{"compound": "cinnabar-type HgTe", "method": "r2SCAN+rVV10", "energy relative to competing phases [meV per atom]": 9}
{"compound": "Ti2N2ICl", "space_group": "Pmma", "method": "r2SCAN+rVV10", "energy relative to competing phases [meV per atom]": 54}
{"compound": "Re2SiO6", "space_group": "P-31m", "method": "DFT-r2SCAN", "remark": "with spin-orbit coupling", "energy relative to competing phases [meV per atom]": 84}
{"compound": "Nb4C3O2", "space_group": "R-3m", "method": "DFT-r2SCAN", "energy relative to competing phases [meV per atom]": 83, "D(E_F) [per eV per atom]": 0.32}
{"compound": "Li3ScTi4Co2Ni3Ge5", "space_group": "P1", "method": "r2SCAN+rVV10", "energy relative to competing phases [meV per atom]": 11, "cohesion energy [eV atom⁻¹]": 4.72}
{"compound": "Pb2HfGeO6", "space_group": "R3m", "method": "DFT-r2SCAN", "remark": "with spin-orbit coupling", "energy relative to competing phases [meV per atom]": 68}
{"compound": "HfAl4C4", "space_group": "R-3m", "method": "DFT-r2SCAN", "energy relative to competing phases [meV per atom]": 28}
{"compound": "GdLuO3", "space_group": "R-3", "method": "DFT-r2SCAN", "energy relative to competing phases [meV per atom]": 50}
{"compound": "HgWSe2", "space_group": "P-6m2", "method": "HSE06+D3", "remark": "with spin-orbit coupling", "energy relative to competing phases [meV per atom]": 53}
{"compound": "PtSnS", "space_group": "R3", "method": "DFT-r2SCAN", "energy relative to competing phases [meV per atom]": 34}
{"compound": "LiAg3Ni2O6", "space_group": "C2/m", "method": "r2SCAN+U", "energy relative to competing phases [meV per atom]": 9}
{"compound": "HgGa2Si6S2", "space_group": "P-3m1", "method": "r2SCAN+rVV10", "remark": "with spin-orbit coupling", "energy relative to competing phases [meV per atom]": 57}